Computed values

[HSE06 on r²SCAN geometries] amorphous InGaO_x (In/Ga = 1/2), O atom (neighbours Ga at 1.83 Å (which has 3 O), Ga at 1.85 Å (4 O), Ga at 2.19 Å (4 O); 1.78 Å from the defect) at an O vacancy holding one H (charge 0; as H on metal; the missing O was bonded to 3 Ga; nearest metals Ga at 1.6 Å, Ga at 2.2 Å, Ga at 2.6 Å, Ga at 2.8 Å and Ga at 3.1 Å) (remark: not checked against measurements; a learned potential made the glass; this form is never the stable one in HSE06): ¹⁷O isotropic hyperfine coupling constant = -48.4 MHz, smallest-magnitude ¹⁷O A-tensor principal component = -31.6 MHz, principal ¹⁷O hyperfine coupling constant of intermediate magnitude = -32.7 MHz, principal value of A(¹⁷O) with the largest magnitude = -81.0 MHz
[LAK on r²SCAN geometries] amorphous InGaZnO4, O atom (neighbours Ga at 1.89 Å (which has 3 O), Zn at 1.99 Å (4 O), Zn at 2.04 Å (4 O), In at 2.25 Å (5 O); 2.82 Å from the defect) at an O vacancy holding one H (charge 0; as H on metal; the missing O was bonded to 1 In, 1 Ga and 2 Zn; nearest metals Ga at 2.0 Å, Zn at 2.2 Å, In at 2.3 Å, Zn at 2.4 Å and In at 3.5 Å) (remark: not checked against measurements; a learned potential made the glass; it may ionize in a larger cell; this form is never the stable one in HSE06): ¹⁷O isotropic hyperfine coupling constant = -137 MHz, smallest-magnitude ¹⁷O A-tensor principal component = -126 MHz, principal ¹⁷O hyperfine coupling constant of intermediate magnitude = -126 MHz, principal value of A(¹⁷O) with the largest magnitude = -158 MHz